CaRuRhAs2 (space group I-4m2), (100) surface, 4.1 Å film by PBEsol -> surface energy 1.39 J m-2
Ti5C4O (space group Immm), (001) surface, 7.6 Å film by SevenNet-l3i5 (machine-learned potential) -> surface energy 3.16 J m-2
Hf₆Si₂P (space group P-62m, #189), (10-10) facet, thickness t = 12.4 Å by SOGGA (remark: doubtful: it includes the strain energy of another functional's geometry) -> surface energy 2.52 J m-2
TaRhCoZn (space group F-43m, #216), (110) facet, thickness t = 4.2 Å by r²SCAN (remark: doubtful: it includes the strain energy of another functional's geometry) -> surface energy 2.21 J m-2
V₂CuGa (space group P2₁/m, #11), (010) facet, thickness t = 7.8 Å by LDA (remark: doubtful: it includes the strain energy of another functional's geometry) -> surface energy 2.25 J m-2
Ag₄SbSe₄ (space group C2/m, #12), (110) facet, thickness t = 14.7 Å by HSE06 (remark: doubtful: it includes the strain energy of another functional's geometry) -> surface energy 0.15 J m-2
CaHOAt (space group C2/m, #12), (010) facet, thickness t = 6.2 Å by r²SCAN -> surface energy 0.37 J m-2
MgHgZn₂Te₄ (space group P3m1, #156), (11-20) facet, thickness t = 4.4 Å by r²SCAN -> surface energy 0.21 J m-2
CaY₃ (space group P-6m2, #187), (11-20) facet, thickness t = 3.6 Å by r²SCAN (remark: doubtful: the cells may differ in a second way, such as a distortion that only some of them made, so their differences needn't come from the stated change) -> surface energy 0.96 J m-2
BaCuBiSe3 (space group P21/m), (010) surface, 10.4 Å film by AM05 (remark: doubtful: it includes the strain energy of another functional's geometry) -> surface energy 0.56 J m-2
MnRuIrGe (space group F-43m, #216), (110) facet, thickness t = 4.2 Å by r²SCAN (remark: doubtful) -> surface energy 1.90 J m-2
CdHgS₂ (space group P-4m2, #115), (100) facet, thickness t = 18.6 Å by Stillinger-Weber (force field) -> surface energy 0.79 J m-2
Cu₂In₂Sb (space group C2/m, #12), (110) facet, thickness t = 10.5 Å by BEEF-vdW (remark: doubtful: it includes the strain energy of another functional's geometry) -> surface energy 0.27 J m-2
Rh4Co (space group C2/m), (001) surface, 5.6 Å film by SevenNet-l3i5 (machine-learned potential) -> surface energy 1.51 J m-2
SrRuFeO₆ (space group P312, #149), (11-20) facet, thickness t = 7.6 Å by PBEsol (remark: doubtful) -> surface energy 0.79 J m-2
MgHf2Zr (space group P4mm), (110) surface, 4.4 Å film by PET-OMAD-S (machine-learned potential) -> surface energy 1.34 J m-2
Ta₇Ni₆ (space group R-3m, #166), (10-11) facet, thickness t = 4.2 Å by HSE06 (remark: doubtful: it includes the strain energy of another functional's geometry) -> surface energy 2.88 J m-2
RhAu2Zn3 (space group P4/mmm), (110) surface, 8.6 Å film by PET-OMat-S (machine-learned potential) -> surface energy 0.99 J m-2
TaRu₅ (space group P-62m, #189), (10-10) facet, thickness t = 8.2 Å by MACE-MPA-0 (machine-learned potential) -> surface energy 2.81 J m-2
CdZnGe₂O₆ (space group C2/c, #15), (001) facet, thickness t = 5.3 Å by PBEsol -> surface energy 1.30 J m-2
RuCo4Ni (space group Amm2), (010) surface, 5.0 Å film by MACE-MPA-0 (machine-learned potential) -> surface energy 2.51 J m-2
Li₃YAs₂ (space group P-3m1, #164), (10-10) facet, thickness t = 10.9 Å by LDA (remark: doubtful: it includes the strain energy of another functional's geometry) -> surface energy 1.31 J m-2
AuCd-type MoPt, (110) facet, thickness t = 7.0 Å by HSEsol (remark: doubtful: it includes the strain energy of another functional's geometry) -> surface energy 3.39 J m-2
InAl₄Sb₅ (space group I-4, #82), (100) facet, thickness t = 19.7 Å by PET-OMat-S (machine-learned potential) -> surface energy 0.76 J m-2